{"formula": "Ta6Ni16Si7 G phase", "case": "substitutional bismuth impurity at the silicon site (site 1 of 2), site fraction 1/7", "xc": "DFT (LDA)", "density of states within about 0.4 eV of the Fermi energy [states/eV per atom]": 0.726}
{"formula": "Nb1 S3 Te1 W1", "sg": "P3m1", "case": "with +0.8% equibiaxial strain parallel to (0001) in the ordered crystal's frame", "xc": "rVV10", "remark": "doubtful", "density of states within about 0.4 eV of the Fermi energy [states/eV per atom]": 0.426}
{"formula": "S3 Se1 Sn1 V1", "sg": "P21/m", "xc": "DFT-PBE", "density of states within about 0.4 eV of the Fermi energy [states/eV per atom]": 0.567, "spin polarization near the Fermi level [%]": 50.36, "maximum atom-resolved spin moment [Bohr magnetons]": 1.058}
{"formula": "C3 Hf4 N1", "sg": "Pm-3m", "case": "substitutional phosphorus impurity at the carbon site, site fraction 1/12", "xc": "DFT-PBEsol", "remark": "doubtful: the k-mesh, or the interpolation on it, may be too coarse", "density of states within about 0.4 eV of the Fermi energy [states/eV per atom]": 0.199}
{"formula": "D019 WCo3", "case": "substitutional copper impurity at the cobalt site, site fraction 1/18", "xc": "DFT (r2SCAN)", "density of states within about 0.4 eV of the Fermi energy [states/eV per atom]": 0.620, "spin polarization near the Fermi level [%]": -0.29, "total magnetic moment per cell [Bohr magnetons]": 10.38, "maximum atom-resolved spin moment [Bohr magnetons]": 0.984}
{"formula": "hafnium zirconium titanium nitride (HfZr2TiN4)", "sg": "R3m", "case": "neutral zirconium vacancy (site 1 of 2), calculated in a cell of 32 atoms", "xc": "DFT-PBE", "density of states within about 0.4 eV of the Fermi energy [states/eV per atom]": 0.296}
{"formula": "zirconium molybdenum selenide (ZrMoSe4)", "sg": "P-6m2", "case": "substitutional phosphorus impurity at the selenium site (next to 3 Zr), site fraction 1/16", "xc": "r2SCAN+rVV10", "density of states within about 0.4 eV of the Fermi energy [states/eV per atom]": 0.184}
{"formula": "TiMo3C3N", "sg": "P3m1", "xc": "DFT (r2SCAN)", "density of states within about 0.4 eV of the Fermi energy [states/eV per atom]": 0.479}